According to DFT (PBE), rhombohedral Al<sub>2</sub>GaInO<sub>6</sub> (R3) (+2% biaxial strain in the (0001) plane) (remark: doubtful) has a directional harmonic mean hole mass ⟨1/m<sub>h</sub>*⟩⁻¹ of 2.829 m_0.

According to DFT (PBEsol), Cr2O3 (R-3c) (+0.5% biaxial strain in the (11-20) plane) (remark: doubtful) has a directional harmonic mean hole mass ⟨1/m<sub>h</sub>*⟩⁻¹ of 2.502 m_0.

At the r2SCAN meta-GGA level, monoclinic Al<sub>3</sub>In<sub>2</sub>BN<sub>6</sub> (Cm) (on the lattice of Ga2Al3BN6) (remark: doubtful) shows a directional harmonic mean hole mass ⟨1/m<sub>h</sub>*⟩⁻¹ of 1.232 m_0.

At the revTPSS level, TaNbN2 (Imm2) shows a directional harmonic mean hole mass ⟨1/m<sub>h</sub>*⟩⁻¹ of 0.155 m_0.

According to DFT (PBE), orthorhombic SnTi<sub>2</sub>Ba<sub>3</sub>O<sub>9</sub> (Cmmm) (-2% biaxial strain in the (001) plane) (remark: doubtful) has a directional harmonic mean hole mass ⟨1/m<sub>h</sub>*⟩⁻¹ of 1.155 m_0.

According to PBEsol+U, orthorhombic HfGeSi<sub>2</sub>O<sub>8</sub> (Immm) has a directional harmonic mean hole mass ⟨1/m<sub>h</sub>*⟩⁻¹ of 1.502 m_0.

At the DFT (PBEsol) level, trigonal SnHfS<sub>2</sub>Se<sub>2</sub> (P3m1) (-3% biaxial strain in the (0001) plane) shows a directional harmonic mean hole mass ⟨1/m<sub>h</sub>*⟩⁻¹ of 0.364 m_0.

According to DFT-LDA, monoclinic InAlScGaN<sub>4</sub> (Cm) has a directional harmonic mean hole mass ⟨1/m<sub>h</sub>*⟩⁻¹ of 0.594 m_0.

According to mBJ, monoclinic SnGe<sub>4</sub>Si<sub>7</sub> (Cm) (+0.75% uniaxial strain along [010]) has a directional harmonic mean hole mass ⟨1/m<sub>h</sub>*⟩⁻¹ of 0.204 m_0.

According to DFT (PBEsol), cubic SrZrO3 (Pm-3m) (remark: doubtful) has a directional harmonic mean hole mass ⟨1/m<sub>h</sub>*⟩⁻¹ of 1.832 m_0.

According to DFT (PBE), rhombohedral AlInSc<sub>3</sub>N<sub>5</sub> (R3m) (-1% uniaxial strain along [1-100]) has a directional harmonic mean hole mass ⟨1/m<sub>h</sub>*⟩⁻¹ of 0.647 m_0, a total energy per atom referenced to zero strain of 1.179 meV per atom and a uniaxial stress (+ tensile, − compressive) of -3.257 GPa.

According to DFT (PBE), monoclinic Ti<sub>3</sub>ZrO<sub>8</sub> (Cm) has a directional harmonic mean hole mass ⟨1/m<sub>h</sub>*⟩⁻¹ of 3.422 m_0.